Simulation summary

According to LDA, the (100) surface of ordered Cd0.4Zn0.6S0.4Se0.6 [Imm2, orthorhombic] (4.0 Å slab) has an electron affinity χ of 3.72 eV.
According to MACE-MPA-0 (machine-learned potential), a neutral Cd_{Al} center (site 1 of 2) in Al2CdS3Se [P1, triclinic] (35-atom simulation cell, with respect to the elemental phases) has a formation energy of 1.70 eV.